Simulation summary

formula	symmetry	case	theory	result	experiment
LN-type TiZnO3	-	-	RPBE	calculated smallest direct gap 2.993 eV	TiZnO3 (R-3): band gap = 3.1 eV
VNbN2	P-6, No. 174	+3% biaxial strain parallel to (0001)	DFT (PBEsol)	lattice constant a 5.055 Å; lattice constant c 5.444 Å; density 7.106 g/cm³; mean distance to the nearest neighbour 2.141 Å; shortest distance from Nb to its first shell of neighbours 2.183 Å; longest distance from Nb to its first shell of neighbours 2.216 Å	-